Zr₂Al₂O₇ (amorphous), reaction Al-O + H2 → Al-H + H-O of one molecule with one Al-O bond, single site picked for low TS energy, d(Al–O) = 1.81 Å, attacked Al coordination 5 O, leaving O coordination 1 Al + 2 Zr, angles to the bond at that O = 101°, 125° by r2SCAN+rVV10 (remark: a learned potential made the glass) → change in zero-point energy on forming the prereaction complex from the gas-phase molecule and the empty glass 0.20 eV
gaseous aluminium monochloride (AlCl), Al atom (bonded to Cl), molecule in vacuo by all-electron r2SCAN ΔSCF on r2SCAN+rVV10 geometries (remark: its lab check passed, but lacked some of these elements) → aluminum 2p3/2 core-electron binding energy shift (ΔCEBE) from Al bonded to 3 Cl in gaseous AlCl₃ -0.80 eV
SiH₃CH₃* → SiH₂CH₃* + H* on Br-precovered, Si-terminated tetragonal WSi₂(112) (6.4 Br/nm²), in-plane cell area 1.24 nm² by RPBE//rev-vdW-DF2 (remark: the layer has a lower arrangement that the search missed; the surface itself rearranges) → transition-state energy relative to the gas-phase reactant 1.79 eV
antipolar orthorhombic (Pbca) HfO2 with Al on 9.38% of the cation sites and P on 9.38% of the cation sites, stress-free, one quasi-random Hf26Al3P3O64 cell by GGA-PBEsol (remark: not checked against measurements) → energy relative to the monoclinic phase 169.9 meV per formula unit
Ag_i in amorphous Ru₄₆W₂₈N₂₆, atom relaxed after insertion at the largest voids, unweighted mean over sites by PBEsol on r2SCAN geometries (remark: the same calculation in r2SCAN missed its lab check; a learned potential made the glass; the glass settled further at some sites; single hops understate the barrier to diffusion) → migration barrier of the lowest-energy single hop, relative to its starting site 2.01 eV, dissolution energy at the saddle point of the lowest-barrier hop, relative to bulk Ag 3.05 eV
the second intermediate in the aqueous cleavage of the Si-N bond of SiF2-NH in the ring SiF2NH(SiH2NH)3 (a cluster model of silicon nitride) by F⁻, 3 further explicit waters, etchant at 1 mol/L, associative path; at this point: adduct by ωB97M-V/SMD//B3LYP-D4 → Wiberg index of the scissile Si–N bond to the leaving group 0.79, q_IAO(central Si) 1.88 e, IAO charge on the leaving N -1.18 e, Si–O Wiberg index for the newly created bond 0.74
Ge(100)-(2×1), with one SH and one H on each dimer, and every SH on the same side of the row, band of the Ge-H stretch of GeH bonded to three Ge (one mode per cell) at the reacting site after the step S-H* + MoO2Cl2 → S-MoO2Cl* + HCl, 1.3 nm² cell by GGA-PBEsol (remark: not checked against measurements; the product may have lower forms) → IR intensity per cell with the field normal to the surface 6.5 km/mol
cubic GaAs, complex of a Be substitutional on Ga and an As vacancy (Be_{Ga}–V_{As}), charge -1, spin 1/2, about Cs symmetry, nucleus: Ga with 4 As at 2.45 to 2.46 Å, 4.14 Å from the atom with the most spin by HSE (remark: this charge is never the stable one; the isotropic part lacks core polarization) → A_iso(⁶⁹Ga) 124 MHz, ⁶⁹Ga anisotropic hyperfine parameter b (A∥ = a + 2b) 5.70 MHz
zircon (ZrSiO₄), complex of a P substitutional on Si and a P substitutional on Si (P_{Si}–P_{Si}), charge +1, spin 1/2, about Cs symmetry, nucleus: Zr with 8 O at 2.18 to 2.37 Å, with the most spin by HSE (remark: this charge is never the stable one) → integrated spin magnetization in the atom's Voronoi volume 0.725 electrons, l = 0 projected spin population in the atom's PAW sphere 0.065 electrons, PAW-sphere p spin population of the atom -0.003 electrons, atomic d spin population ρd (PAW sphere) 0.578 electrons
amorphous In-Zn-O with In:Zn = 1:2, interstitial H (charge 0; as H on metal; nearest metals Zn at 1.7 Å, In at 2.2 Å, Zn at 2.3 Å, Zn at 2.7 Å and In at 3.2 Å) by HSE (remark: not checked against measurements; a learned potential made the glass; the structure isn't a minimum in HSE06) → energy relative to the mean of the two neighbouring charge states, positive if this form is never stable, counting only the hydride at -1 2.47 eV
CH₃O overlayer on Al-terminated D023-ZrAl₃(110), in-plane cell area 1.47 nm² by rev-vdW-DF2 (remark: the surface itself rearranges; at best metastable in rev-vdW-DF2; may be far too high, as forms that rebuild the surface were set aside) → work function Φ at 12.2 nm⁻² 2.60 eV, mean atoms-in-molecules (Bader) net charge per adsorbate at 12.2 per square nanometre -0.91 e, work function Φ at 16.3 nm⁻² 3.35 eV, mean atoms-in-molecules (Bader) net charge per adsorbate at 16.3 per square nanometre -0.91 e
reaction Ni(tmeda)Cl2* → Ni(CH3N(CH2)CH2CH2N(CH3)CH3)Cl2* + H* on Ni/Si-terminated NiSi(111) precovered with 2.6 N(CH3)2 per nm², 1.54 nm² cell, tmeda: tetramethylethylenediamine by optB88-vdW//rev-vdW-DF2 (remark: the same calculation in rev-vdW-DF2 missed its lab check on clean surfaces' barriers; the barrier may be too low, as DFT didn't follow the whole path) → transition-state energy relative to the gas-phase reactant 0.18 eV
4H-SiC, complex of a Mg substitutional on Si and a Sc substitutional on Si (Mg_{Si}–Sc_{Si}), lowest formation energy configuration for each q by DD-r2SCAN (remark: the spin is unsure; its two charges lie on unlike sites or axes; not checked against measurements) → donor level (+/0) above Ev 0.31 eV, rate of change with pressure of ET − EV for the (+1/0) level 0 meV/GPa, pressure coefficient of the energy separation from the (+1/0) level up to the CBM 3 meV/GPa
gaseous Ti(C9H27Si4)(NMe2)3 (C9H27Si4 has SMILES C[Si](C)(C)[Si-]([Si](C)(C)C)[Si](C)(C)C), from the crystal with space group R3c, Z = 2 per primitive cell, hypothetical packing taken from the Hf analogue by rev-vdW-DF2 → molecular dipole moment 3.76 D, harmonic frequency of the softest vibrational mode 27 1/cm, mean r(Ti–N) 1.897 Å, mean r(Ti–Si) 2.640 Å
β-Ga₂O₃ (space group C2/m) doped with 3.2×10²¹ cm⁻³ Pb (8.33% substitution on the Ga sublattice), periodic neutral impurity centers of C1h symmetry, 6 O in the first coordination shell, pristine r2SCAN lattice vectors, non-SOC calculation by HSE06 on r2SCAN geometries (remark: not checked against measurements) → calculated VBM-referenced mean energy of the in-gap impurity band (IB) for minority spin 4.05 eV, calculated E_bottom(in-gap impurity band, minority spin) − E_VBM 3.19 eV, calculated upper edge of the minority-spin impurity band in the gap, measured from the valence band maximum 4.32 eV, band filling of the minority-spin impurity states in the gap 0.0 %, degree of localisation on Pb of the minority-spin impurity band in the gap 40 %, degree of localisation of the minority-spin in-gap impurity band on the atoms neighbouring Pb 47 %
amorphous InGaZn₄O₇ capped with amorphous HfO₂, Ga atom (bonded to 3 O at 1.84 to 1.97 Å; 1.5 Å from the defect's centre; 3.8 Å into the amorphous InGaZn4O7 from the interface) at an O vacancy (charge 0; 2.7 Å into the amorphous InGaZn4O7 from the interface) in a stack by r2SCAN ΔSCF on HSE06 geometries (remark: atoms' shifts narrowly missed their lab check; one small model of the interface) → Ga 2p core-level shift relative to the same atom in the defect-free structure -0.34 eV
m-HfO₂, complex of an In substitutional on Hf and a Ta substitutional on Hf (In_{Hf}–Ta_{Hf}), charge +1, spin 1/2, about C1 symmetry, nucleus: O with 2 Hf at 2.14 to 2.23 Å and 1 In at 2.20 Å, with the most spin by DD-PBE0 on HSE06 geometries → Fermi contact hyperfine coupling a_iso of ¹⁷O -44.1 MHz, ¹⁷O anisotropic HFCC A_aniso (A∥ = A_iso + 2A_aniso) -122 MHz, e²qQ/h for ¹⁷O -13.8 MHz, integrated spin magnetization in the atom's Voronoi volume 0.820 electrons
rutile MgF₂ in P4₂/mnm, No. 136, Sr substitutional on Mg (Sr_{Mg}) by r²SCAN (remark: this charge state isn't settled) → d_min(Sr–F), q = +1 2.22 Å, displacement of Sr from the lattice site in charge state +1 0.46 Å
Mg-Ta co-doped m-Hf₀.₅Zr₀.₅O₂ (P21/c), 6.25 cat% Mg and 12.5 cat% Ta, stress-free, Hf₁₃Zr₁₃Ta₄Mg₂O₆₄ SQS supercell, one configuration by HSE (remark: not checked against measurements) → direction-averaged optical permittivity 4.40
the reaction MoO2I2* → MoOI2* + O* on Mo(321) precovered with 7.2 CH3 per nm², 1.11 nm² cell by harmonic transition-state theory on optB88-vdW//rev-vdW-DF2 (remark: the same calculation in rev-vdW-DF2 missed its lab check on clean surfaces' barriers; the layer rearranges into a higher form than its reference, and a lower one may exist; the saddle has no imaginary mode on a rigid slab; the search may have missed a lower arrangement of the layer; may be too fast, as any rise to the separated fragments isn't counted) → log10 of the forward rate coefficient in s⁻¹ at 200 °C 6.2, log10 of the forward rate coefficient in s⁻¹ at 300 °C 7.3, log10 of the forward rate coefficient in s⁻¹ at 400 °C 8.0
amorphous In-Zn-O with In:Zn = 2:1, In atom (bonded to 5 O; 3.66 Å from the defect) at an O vacancy (charge 0; the missing O was bonded to 3 In and 1 Zn; nearest metals In at 1.6 Å, In at 2.1 Å, In at 2.4 Å, Zn at 2.7 Å and In at 3.7 Å) by HSE06 on r2SCAN geometries (remark: such values missed their lab check, which had only other elements; a learned potential made the glass; it may ionize in a larger cell) → C_Q(¹¹⁵In) 209 MHz
polar orthorhombic (Pca21) ZrO₂ with Al on 12.5% of the cation sites and compensating vacancies on 3.12% of the O sites, (111) epitaxial film, +2% biaxial strain, alloy modeled by one Zr₂₈Al₄O₆₂ SQS by r2SCAN+rVV10 (remark: not checked against measurements; the polar phase is strongly distorted) → calculated Eg (counting any defect levels) 4.27 eV
Ta₅N₆ in P6₃/mcm, No. 193, Si interstitial defect (Siᵢ) by r²SCAN → Si Bader charge 3.04 e, magnetic moment on the Si atom 0 μB, defect relaxation volume 2.5 Å3, minimum Si-N distance 1.92 Å
2H-AlN, complex of a Si substitutional on Al and a Ti substitutional on Al (Si_{Al}–Ti_{Al}), charge 0, spin 1, about C1 symmetry, nucleus: Al with 4 N at 1.83 to 1.90 Å, 3.16 Å from the atom with the most spin by HSE → aluminum-27 nuclear quadrupole coupling eQV_zz/h -4.21 MHz, ηQ 0.50, integrated spin magnetization in the atom's Voronoi volume 0.009 electrons, l = 0 projected spin population in the atom's PAW sphere 0.002 electrons, PAW-sphere p spin population of the atom 0.003 electrons, atomic d spin population ρd (PAW sphere) 0.001 electrons
product adduct in the gas-phase ligand-exchange reaction of PtF₆ with SiH₂Cl₂ to give PtHF₅ and SiHCl₂F, total spin 1 by ωB97X-D3(BJ) → entropy relative to the separated reactants at 298 K and 1 bar -89.7 J/(mol K), total Hirshfeld charge of the reactant 1 fragment -0.28 e, spin density summed over the first reactant's atoms 2.01
reaction Ru(tmm)(CO)3* → Ru(tmm)(CO)2* + CO* on Al-terminated RuAl(100) precovered with 1.9 tmm per nm², 1.61 nm² cell, tmm: trimethylenemethane by harmonic transition-state theory on RPBE//rev-vdW-DF2 (remark: may be too fast, as any rise to the separated fragments isn't counted) → base-10 logarithm of the reaction probability per incident gas molecule at 300 °C, if not blocked by the layer -14.3
ZnF2(110) with one added ZnF2 unit, reaction Zn* + 2 F* + SiBr4(g) → ZnFBr(g) + SiFBr3(g) at the added Zn atom (originally bonded to 5 F), 1.65 nm² cell by RPBE//r2SCAN+rVV10 (remark: r2SCAN+rVV10 missed its lab check on which materials etch) → overall reaction energy per atom removed -0.53 eV
ordered AlSb₀.₅As₀.₅ in P4̄m2, No. 115, Ta substitutional on Al (Ta_{Al}), alloy with ordered site occupancies by HSE (remark: spin-orbit coupling matters here, and is left out; less sure for a partly filled d or f shell; a charge may not be stable) → double donor level (2+/+) above Ev 0.06 eV, double donor level (2+/+) below Ec 1.28 eV
ordered Ga₀.₁₂₅Al₀.₈₇₅N in Cm, No. 8, Na substitutional on Ga (Na_{Ga}), alloy with ordered site occupancies by DD-RSH-CAM → donor level (+/0) above Ev 1.51 eV, donor level (+/0) below Ec 4.48 eV, acceptor level (0/-) above Ev 2.01 eV, acceptor level (0/-) below Ec 3.98 eV
amorphous In-Ga-Zn-O (In:Ga:Zn = 2:1:2), Zn atom (bonded to 4 O; to 5 O without the defect; 2.80 Å from the defect) at an O vacancy (charge +2; the missing O was bonded to 2 In and 1 Zn; nearest metals In at 1.7 Å, In at 2.4 Å, Zn at 2.8 Å, Ga at 3.1 Å and Zn at 3.5 Å) by r²SCAN (remark: not checked against measurements; a learned potential made the glass; without the cell's charged background, about 0.2 eV higher per unit of positive charge; with the core hole its sign may differ) → initial-state ΔBE(Zn 1s) vs. the Zn mean in the defect-free film -0.10 eV, change in the atom's initial-state Zn 1s binding energy on introducing the defect 0.51 eV
Al-site In near the a-Al₂O₃/a-InGa₃Zn₂O₈ interface, site in the amorphous Al₂O₃ film, 2.3 Å off interface 2, CN = 4 (O) by HISS (remark: one site in one model; involves a charge at which the stack's own anions bond to each other; the same calculation in HSE06 missed its lab check) → effective electron correlation energy, U_eff, of the defect in charge state +1 -0.31 eV
amorphous In-Ga-Zn oxide (In:Ga:Zn = 3:1:1), Zn atom (neighbours O at 1.96, 2.00, 2.18 and 2.29 Å; H at 1.57 Å; nearest metal Ga at 2.94 Å; 1.57 Å from the defect) at interstitial H (charge -1; as H on metal; nearest metals Zn at 1.6 Å, In at 2.0 Å, In at 2.7 Å, Ga at 3.1 Å and In at 3.4 Å) by LAK on r2SCAN geometries (remark: such values missed their lab check; a learned potential made the glass; usually not the lowest form at this charge; the sign means little, as η is near 1) → QCC C_Q for Zn-67 -21.7 MHz, asymmetry parameter η of the electric field gradient tensor 0.95